DFT results

[r2SCAN+D4] MgCd₂STe₂ (space group Cm), Se(Te) center (next to 2 Cd and 2 Mg), 1 of 12 replaced: substitution energy = -0.59 eV
[HSE06] LaSeO₃F (space group P2₁/m): atomic volume = 19.6 Å^3/atom
[HSE06+D3(BJ)] W3S4Te2 (space group Cm), V substituting for W (next to 5 S and 1 Te), 1 in 9: calculated width of the largest electronic gap close to EF = 0.989 eV, calculated E_gap (HOMO-LUMO) = 0.000 eV
[LDA] A15 Mo3Al (space group Pm-3n), Si substituting for Al, 1 in 8: electronic density of states near the Fermi level (within about 0.4 eV) = 0.458 states/eV per atom
[SevenNet-l3i5 (machine-learned potential)] Rh₅CuAl₄(110) surface (space group P4/mmm), film thickness 4.2 Å: surface energy σ = 1.62 J m-2
[r2SCAN] TiCo₆Al₅(010) surface (space group Cmmm), film thickness 18.1 Å: work function Φ = 4.94 eV
[r2SCAN] Hf₂IrSi₂ (space group C2/m), Zn(Si) center, 1 of 12 replaced: substitution energy = 0.98 eV
[LDA] Zr₄CoGa (space group P4/mcc), neutral Zr(Ga) center, 24-atom supercell, elemental reference states (remark: doubtful: it includes the strain energy of another functional's geometry): E_f = 1.46 eV
[PBEsol] CsFeGaF6 (space group P312), (11-20) surface, 10.8 Å film: largest local spin magnetic moment μ_spin = 3.494 Bohr magnetons
[LDA] Ti5Ge3 (space group P63/mcm): electronic density of states near the Fermi level (within about 0.4 eV) = 0.790 states/eV per atom
[mBEEF] ordered Ge₀.₂Si₀.₈C (space group C2), neutral Liᵢ center, 40-atom supercell, elemental reference states (remark: doubtful: it includes the strain energy of another functional's geometry): E_f = 2.07 eV
[r2SCAN] SrIr₂In₂ (space group P4/nmm), neutral In(Ir) center (4-fold site), 30-atom supercell, elemental reference states: E_f = 0.12 eV